Calculated properties

| compound | symmetry | theory | result |
|---|---|---|---|
| K₂NiIO₆ | C2/m | r2SCAN | effective mass of electrons along the crystallographic b axis 2.8 mₑ; effective electron mass in the c direction 8.3 mₑ |
| NaBrO₄·H₂O | C2/c | r2SCAN | effective mass of electrons along the crystallographic b axis 0.74 mₑ; electron mass 7° off the c-axis 0.91 mₑ; conduction-band effective mass 7° off the bc-plane normal 1.0 mₑ |
| TlAsBr₄ | C2/c | r²SCAN+rVV10 | effective electron mass at 15° to the ab-plane normal 0.18 mₑ; effective mass of electrons at an angle of 15° to the crystallographic a axis 1.8 mₑ; effective mass of electrons along the crystallographic b axis 7.2 mₑ |
| Tl4ScBr7 | C2/m | r²SCAN+rVV10 | effective mass of electrons along the crystallographic b axis 1.2 mₑ; effective electron mass in the c direction 9.9 mₑ |
| La₄Cu₆MgS₁₀ | P1̄ | r2SCAN | electron effective mass along a direction 12° from [101̄] 0.87 mₑ; conduction-band effective mass 13° off the ac-plane normal 1.8 mₑ; electron effective mass along a direction 16° from [101] 2.3 mₑ |
| NaLaRu₂O₈ | P1 | r2SCAN | effective electron mass along a direction 18° from [010] 16 mₑ; effective electron mass at 9° to the ab-plane normal 32 mₑ; effective mass of electrons at an angle of 16° to the crystallographic a axis 37 mₑ |
| PbGdAgS₃ | C2/m | r2SCAN | effective mass of electrons at an angle of 4° to the crystallographic a axis 0.26 mₑ; effective mass of electrons along the crystallographic b axis 0.34 mₑ; effective electron mass at 4° to the ab-plane normal 0.56 mₑ |
| C₈H₈N₈S₂Zn | P1̄ | r²SCAN+rVV10 | electron effective mass along a direction 8° from [101̄] 2.6 mₑ; conduction-band effective mass 11° off the ac-plane normal 17 mₑ; electron effective mass along a direction 9° from [101] 19 mₑ |
| ordered Cs₀.₅Li₀.₅ZnH₃ | C2/c | r2SCAN | effective electron mass in the c direction 0.27 mₑ; effective mass of electrons along the crystallographic b axis 0.84 mₑ; effective mass of electrons normal to the (100) plane 0.91 mₑ |
| Sr₂Ni(BO₃)₂ | C2/m | r²SCAN+U | effective electron mass at 11° to the ab-plane normal 13 mₑ; effective mass of electrons at an angle of 11° to the crystallographic a axis 20 mₑ; effective mass of electrons along the crystallographic b axis 21 mₑ |
| Cu₄O(PO₄)₂ | Pnma | r2SCAN | electron m* (∥ a) 2.5 mₑ; effective mass of electrons along the crystallographic b axis 2.8 mₑ |
| SnSiS3 | P21/c | r²SCAN+rVV10 | effective mass of electrons along the crystallographic b axis 0.51 mₑ; electron effective mass along a direction 13° from [101] 0.88 mₑ; electron effective mass along a direction 8° from [101̄] 2.5 mₑ |
| C₁₇H₁₄BFN₂O₂ | P2₁ | r²SCAN+rVV10 | effective mass of electrons along the crystallographic b axis 2.9 mₑ |
| C₁₈H₁₈Br₂O₁₀ | P1̄ | r²SCAN+rVV10 | effective mass of electrons at an angle of 2° to the crystallographic a axis 3.7 mₑ; effective electron mass along a direction 10° from [010] 32 mₑ |
| RbNaCdCl4 | P21/m | r²SCAN+rVV10 | effective mass of electrons along the crystallographic b axis 0.49 mₑ; electron effective mass along a direction 6° from [101] 0.52 mₑ; electron effective mass along a direction 8° from [101̄] 0.53 mₑ |
| TlCaTeI | R3m | r²SCAN+rVV10 | effective mass of conduction electrons within the a–b plane 0.84 mₑ; effective electron mass in the c direction 6.0 mₑ |